Computed values

According to r2SCAN with spin-orbit coupling, rhombohedral bismuth telluride has an E_inv (r2SCAN, negative for inverted bands) of -0.44 eV. At the r2SCAN with spin-orbit coupling level, Tl₂Pb₂Te₃ (space group R3̄m) shows an E_inv (r2SCAN, negative for inverted bands) of 0.09 eV. At the r2SCAN with spin-orbit coupling level, Sb₂PoSe₂ (space group R3̄m) shows an E_inv (r2SCAN, negative for inverted bands) of -0.15 eV. At the r2SCAN with spin-orbit coupling level, thallium indium disulfide-II shows an E_inv (r2SCAN, negative for inverted bands) of 1.59 eV.